- gold silicide AuSi (Cmcm, #63): r2SCAN states at the Fermi level 0.039 per eV per atom
- Ti-Pd-Pt compound TiPd4Pt3 (Immm, #71): r2SCAN states at the Fermi level 0.74 per eV per atom
- calcium manganese nitride CaMnN3 (Cmcm, #63): r2SCAN states at the Fermi level 0.29 per eV per atom
- V-Mn-Fe compound V4Mn3Fe (Pmmm, #47): r2SCAN states at the Fermi level 0.58 per eV per atom
- titanium niobium sulfide TiNb2S4 (C2/m, #12): r2SCAN states at the Fermi level 0.32 per eV per atom
- bismuth antimonide Bi7Sb3 (R3m, #160): r²SCAN+rVV10 states at the Fermi level 0.088 per eV per atom
- rhodium germanide Rh2Ge (Pnma, #62): r2SCAN states at the Fermi level 0.79 per eV per atom
- NiFeB2O6 (R-3, #148): r²SCAN+U states at the Fermi level 0.17 per eV per atom